Calculated properties

- Ti4Ni3Ag5Al4 [P-43m]: vdW-DF2 theoretical band gap 0.0 eV